DFT results

## Na2Sb2Se3S (space group Pm)
LAK results
onset of strong absorption (10 per μm): 2.080 eV
reflectance at 589 nm: 35.73 %
refractive index at 589 nm: 3.910
extinction coefficient at 589 nm: 0.475
refractive index at 193 nm: 0.919
extinction coefficient at 193 nm: 1.982